{"compound": "niobium trialuminide", "space_group": "I4/mmm", "system": "bound F–vacancy pair, with the vacancy on the Nb site,", "method": "r2SCAN", "remark": "not checked against measurements", "log10 of the vacancies per host atom needed to trap half of the F (100 °C)": -33.4, "log10 of the vacancies per host atom needed to trap half of the F (400 °C)": -19.0, "log10 of the vacancies per host atom needed to trap half of the F (800 °C)": -12.3}